Calculated properties

Calculations on cubic spinel CdIn2O4 with DFT (PBEsol) yield an incompressibility of 136 GPa.

With DFT-LDA, we obtain for C (space group Fd-3m) an incompressibility of 463 GPa. In experiments on it, the bulk modulus is 443 GPa (diamond).

With DFT (PBE), we obtain for hexagonal CoCu (space group No. 187) an incompressibility of 167 GPa.

With DFT (PBE), we obtain for hexagonal MoSiC2 (space group No. 186) an incompressibility of 211 GPa.